{"formula": "BaAlSiH", "sg": "P3m1, no. 156", "xc": "r2SCAN meta-GGA", "position of the strongest Raman peak [cm^-1]": 140, "% of total integrated Raman intensity in the dominant peak": 40, "absolute Raman efficiency of the dominant peak [×10⁻⁹ per cm per sr]": 7400, "Raman scattering efficiency integrated over the whole spectrum [×10⁻⁹ per cm per sr]": 18000, "Tr(ε∞)/3": 12.03}
{"formula": "Sr6YGa(BO3)6", "sg": "R-3, no. 148", "xc": "r2SCAN meta-GGA", "position of the strongest Raman peak [cm^-1]": 945, "% of total integrated Raman intensity in the dominant peak": 17, "absolute Raman efficiency of the dominant peak [×10⁻⁹ per cm per sr]": 16, "Raman scattering efficiency integrated over the whole spectrum [×10⁻⁹ per cm per sr]": 97, "Tr(ε∞)/3": 3.06}
{"formula": "NaP (sodium monophosphide)", "sg": "P212121, no. 19", "xc": "r2SCAN meta-GGA", "position of the strongest Raman peak [cm^-1]": 356, "% of total integrated Raman intensity in the dominant peak": 15, "absolute Raman efficiency of the dominant peak [×10⁻⁹ per cm per sr]": 560, "Raman scattering efficiency integrated over the whole spectrum [×10⁻⁹ per cm per sr]": 3700, "Tr(ε∞)/3": 7.00}
{"formula": "ordered Ga0.25Al0.75N", "sg": "P-43m, no. 215", "xc": "r2SCAN meta-GGA", "position of the strongest Raman peak [cm^-1]": 708, "% of total integrated Raman intensity in the dominant peak": 33, "absolute Raman efficiency of the dominant peak [×10⁻⁹ per cm per sr]": 37, "Raman scattering efficiency integrated over the whole spectrum [×10⁻⁹ per cm per sr]": 110, "Tr(ε∞)/3": 4.53}
{"formula": "half-Heusler hafnium nickel tin", "xc": "r2SCAN meta-GGA", "position of the strongest Raman peak [cm^-1]": 172, "% of total integrated Raman intensity in the dominant peak": 74, "absolute Raman efficiency of the dominant peak [×10⁻⁹ per cm per sr]": 4600, "Raman scattering efficiency integrated over the whole spectrum [×10⁻⁹ per cm per sr]": 6200, "Tr(ε∞)/3": 18.42}
{"formula": "Ga2GeS", "sg": "I-42d, no. 122", "xc": "r2SCAN meta-GGA", "position of the strongest Raman peak [cm^-1]": 193, "% of total integrated Raman intensity in the dominant peak": 57, "absolute Raman efficiency of the dominant peak [×10⁻⁹ per cm per sr]": 9400, "Raman scattering efficiency integrated over the whole spectrum [×10⁻⁹ per cm per sr]": 17000, "Tr(ε∞)/3": 11.11}
{"formula": "Sm(SeO3)Cl", "sg": "Pnma, no. 62", "xc": "r2SCAN meta-GGA", "position of the strongest Raman peak [cm^-1]": 866, "% of total integrated Raman intensity in the dominant peak": 27, "absolute Raman efficiency of the dominant peak [×10⁻⁹ per cm per sr]": 170, "Raman scattering efficiency integrated over the whole spectrum [×10⁻⁹ per cm per sr]": 640, "Tr(ε∞)/3": 3.17}
{"formula": "AgI (silver iodide)", "sg": "F-43m, no. 216", "measured": "electronic permittivity 4.72 (zinc blende)", "xc": "r2SCAN+rVV10 and r2SCAN", "position of the strongest Raman peak [cm^-1]": 104, "% of total integrated Raman intensity in the dominant peak": 100, "absolute Raman efficiency of the dominant peak [×10⁻⁹ per cm per sr]": 1300, "Raman scattering efficiency integrated over the whole spectrum [×10⁻⁹ per cm per sr]": 1300, "Tr(ε∞)/3": 4.71}
{"formula": "Ca4P2Te", "sg": "I-42d, no. 122", "xc": "r2SCAN+rVV10 and r2SCAN", "position of the strongest Raman peak [cm^-1]": 137, "% of total integrated Raman intensity in the dominant peak": 25, "absolute Raman efficiency of the dominant peak [×10⁻⁹ per cm per sr]": 350, "Raman scattering efficiency integrated over the whole spectrum [×10⁻⁹ per cm per sr]": 1400, "Tr(ε∞)/3": 7.62}
{"formula": "ScIn(AsO4)2", "sg": "I-4m2, no. 119", "xc": "r2SCAN meta-GGA", "position of the strongest Raman peak [cm^-1]": 900, "% of total integrated Raman intensity in the dominant peak": 37, "absolute Raman efficiency of the dominant peak [×10⁻⁹ per cm per sr]": 230, "Raman scattering efficiency integrated over the whole spectrum [×10⁻⁹ per cm per sr]": 630, "Tr(ε∞)/3": 3.75}
{"formula": "AgTaWO6", "sg": "R3, no. 146", "xc": "r2SCAN meta-GGA", "position of the strongest Raman peak [cm^-1]": 209, "% of total integrated Raman intensity in the dominant peak": 23, "absolute Raman efficiency of the dominant peak [×10⁻⁹ per cm per sr]": 4500, "Raman scattering efficiency integrated over the whole spectrum [×10⁻⁹ per cm per sr]": 19000, "Tr(ε∞)/3": 5.71}
{"formula": "SrAg2F8", "sg": "I422, no. 97", "xc": "r2SCAN meta-GGA", "position of the strongest Raman peak [cm^-1]": 529, "% of total integrated Raman intensity in the dominant peak": 46, "absolute Raman efficiency of the dominant peak [×10⁻⁹ per cm per sr]": 330, "Raman scattering efficiency integrated over the whole spectrum [×10⁻⁹ per cm per sr]": 730, "Tr(ε∞)/3": 2.54}
{"formula": "wurtz-stannite Li2CdGeS4", "xc": "r2SCAN meta-GGA", "position of the strongest Raman peak [cm^-1]": 364, "% of total integrated Raman intensity in the dominant peak": 24, "absolute Raman efficiency of the dominant peak [×10⁻⁹ per cm per sr]": 310, "Raman scattering efficiency integrated over the whole spectrum [×10⁻⁹ per cm per sr]": 1300, "Tr(ε∞)/3": 4.54}
{"formula": "Cu2MoSe4", "sg": "I-42m, no. 121", "xc": "r2SCAN+rVV10 and r2SCAN", "position of the strongest Raman peak [cm^-1]": 262, "% of total integrated Raman intensity in the dominant peak": 51, "absolute Raman efficiency of the dominant peak [×10⁻⁹ per cm per sr]": 10000, "Raman scattering efficiency integrated over the whole spectrum [×10⁻⁹ per cm per sr]": 20000, "Tr(ε∞)/3": 8.22}
{"formula": "Sr9As4S15", "sg": "R3m, no. 160", "xc": "r2SCAN+rVV10 and r2SCAN", "position of the strongest Raman peak [cm^-1]": 369, "% of total integrated Raman intensity in the dominant peak": 15, "absolute Raman efficiency of the dominant peak [×10⁻⁹ per cm per sr]": 680, "Raman scattering efficiency integrated over the whole spectrum [×10⁻⁹ per cm per sr]": 4600, "Tr(ε∞)/3": 5.09}
{"formula": "CeHf7O16", "sg": "P1", "xc": "r2SCAN meta-GGA", "position of the strongest Raman peak [cm^-1]": 657, "% of total integrated Raman intensity in the dominant peak": 10, "absolute Raman efficiency of the dominant peak [×10⁻⁹ per cm per sr]": 110, "Raman scattering efficiency integrated over the whole spectrum [×10⁻⁹ per cm per sr]": 1100, "Tr(ε∞)/3": 5.03}
{"formula": "AgBiW2O8", "sg": "I-4", "xc": "r2SCAN meta-GGA", "position of the strongest Raman peak [cm^-1]": 902, "% of total integrated Raman intensity in the dominant peak": 28, "absolute Raman efficiency of the dominant peak [×10⁻⁹ per cm per sr]": 860, "Raman scattering efficiency integrated over the whole spectrum [×10⁻⁹ per cm per sr]": 3000, "Tr(ε∞)/3": 5.01}
{"formula": "BaCu2SiSe3S", "sg": "P1", "xc": "r2SCAN+rVV10 and r2SCAN", "position of the strongest Raman peak [cm^-1]": 263, "% of total integrated Raman intensity in the dominant peak": 26, "absolute Raman efficiency of the dominant peak [×10⁻⁹ per cm per sr]": 1200, "Raman scattering efficiency integrated over the whole spectrum [×10⁻⁹ per cm per sr]": 4700, "Tr(ε∞)/3": 6.39}
{"formula": "hexagonal gallium(III) sulfide", "measured": "Ga2S3 (γ, F-43m): electronic permittivity 5.8 (298 K, infrared reflectivity)", "xc": "r2SCAN meta-GGA", "position of the strongest Raman peak [cm^-1]": 227, "% of total integrated Raman intensity in the dominant peak": 45, "absolute Raman efficiency of the dominant peak [×10⁻⁹ per cm per sr]": 1000, "Raman scattering efficiency integrated over the whole spectrum [×10⁻⁹ per cm per sr]": 2200, "Tr(ε∞)/3": 5.46}
{"formula": "γ-germanium nitride", "sg": "Fd-3m, no. 227", "xc": "r2SCAN meta-GGA", "position of the strongest Raman peak [cm^-1]": 725, "% of total integrated Raman intensity in the dominant peak": 66, "absolute Raman efficiency of the dominant peak [×10⁻⁹ per cm per sr]": 160, "Raman scattering efficiency integrated over the whole spectrum [×10⁻⁹ per cm per sr]": 240, "Tr(ε∞)/3": 6.31}
{"formula": "Sr2GeO4 (strontium orthogermanate)", "sg": "Fddd, no. 70", "xc": "r2SCAN meta-GGA", "position of the strongest Raman peak [cm^-1]": 746, "% of total integrated Raman intensity in the dominant peak": 38, "absolute Raman efficiency of the dominant peak [×10⁻⁹ per cm per sr]": 80, "Raman scattering efficiency integrated over the whole spectrum [×10⁻⁹ per cm per sr]": 210, "Tr(ε∞)/3": 3.05}
{"formula": "zinc blende mercury selenide", "xc": "r2SCAN+rVV10", "position of the strongest Raman peak [cm^-1]": 121}
{"formula": "CaTeO3 (calcium tellurite)", "sg": "P21, no. 4", "xc": "r2SCAN meta-GGA", "position of the strongest Raman peak [cm^-1]": 803, "% of total integrated Raman intensity in the dominant peak": 19, "absolute Raman efficiency of the dominant peak [×10⁻⁹ per cm per sr]": 160, "Raman scattering efficiency integrated over the whole spectrum [×10⁻⁹ per cm per sr]": 850, "Tr(ε∞)/3": 3.28}
{"formula": "pyrochlore indium germanate", "xc": "r2SCAN meta-GGA", "position of the strongest Raman peak [cm^-1]": 303, "% of total integrated Raman intensity in the dominant peak": 65, "absolute Raman efficiency of the dominant peak [×10⁻⁹ per cm per sr]": 58, "Raman scattering efficiency integrated over the whole spectrum [×10⁻⁹ per cm per sr]": 90, "Tr(ε∞)/3": 4.29}
{"formula": "ScSbS3", "sg": "P21/m, no. 11", "xc": "r2SCAN+rVV10 and r2SCAN", "position of the strongest Raman peak [cm^-1]": 249, "% of total integrated Raman intensity in the dominant peak": 18, "absolute Raman efficiency of the dominant peak [×10⁻⁹ per cm per sr]": 3800, "Raman scattering efficiency integrated over the whole spectrum [×10⁻⁹ per cm per sr]": 22000, "Tr(ε∞)/3": 8.15}
{"formula": "Ag2SiO3 (silver metasilicate)", "sg": "P212121, no. 19", "xc": "r2SCAN meta-GGA", "position of the strongest Raman peak [cm^-1]": 971, "% of total integrated Raman intensity in the dominant peak": 25, "absolute Raman efficiency of the dominant peak [×10⁻⁹ per cm per sr]": 180, "Raman scattering efficiency integrated over the whole spectrum [×10⁻⁹ per cm per sr]": 720, "Tr(ε∞)/3": 4.34}
{"formula": "Ag2BeSnSe4", "sg": "I-4", "xc": "r2SCAN+rVV10 and r2SCAN", "position of the strongest Raman peak [cm^-1]": 199, "% of total integrated Raman intensity in the dominant peak": 34, "absolute Raman efficiency of the dominant peak [×10⁻⁹ per cm per sr]": 15000, "Raman scattering efficiency integrated over the whole spectrum [×10⁻⁹ per cm per sr]": 45000, "Tr(ε∞)/3": 8.28}
{"formula": "URu3B2", "sg": "P6/mmm, no. 191", "xc": "r2SCAN meta-GGA", "position of the strongest Raman peak [cm^-1]": 587}
{"formula": "2H-gallium phosphide", "measured": "GaP (F-43m): electronic permittivity 9.1 (optical dielectric constant)", "xc": "r2SCAN meta-GGA", "position of the strongest Raman peak [cm^-1]": 358, "% of total integrated Raman intensity in the dominant peak": 45, "absolute Raman efficiency of the dominant peak [×10⁻⁹ per cm per sr]": 150, "Raman scattering efficiency integrated over the whole spectrum [×10⁻⁹ per cm per sr]": 330, "Tr(ε∞)/3": 9.19}
{"formula": "ZnGaAlF6", "sg": "P312", "xc": "r2SCAN meta-GGA", "position of the strongest Raman peak [cm^-1]": 527, "% of total integrated Raman intensity in the dominant peak": 39, "absolute Raman efficiency of the dominant peak [×10⁻⁹ per cm per sr]": 20, "Raman scattering efficiency integrated over the whole spectrum [×10⁻⁹ per cm per sr]": 51, "Tr(ε∞)/3": 2.38}
{"formula": "4H-gallium selenide", "measured": "GaSe (phase not stated): electronic permittivity 7.443 (high frequency)", "xc": "r2SCAN+rVV10 and r2SCAN", "position of the strongest Raman peak [cm^-1]": 135, "% of total integrated Raman intensity in the dominant peak": 75, "absolute Raman efficiency of the dominant peak [×10⁻⁹ per cm per sr]": 3900, "Raman scattering efficiency integrated over the whole spectrum [×10⁻⁹ per cm per sr]": 5200, "Tr(ε∞)/3": 6.82}
{"formula": "La3(TeO6)(BO3)", "sg": "P63, no. 173", "xc": "r2SCAN meta-GGA", "position of the strongest Raman peak [cm^-1]": 719, "% of total integrated Raman intensity in the dominant peak": 12, "absolute Raman efficiency of the dominant peak [×10⁻⁹ per cm per sr]": 51, "Raman scattering efficiency integrated over the whole spectrum [×10⁻⁹ per cm per sr]": 440, "Tr(ε∞)/3": 3.80}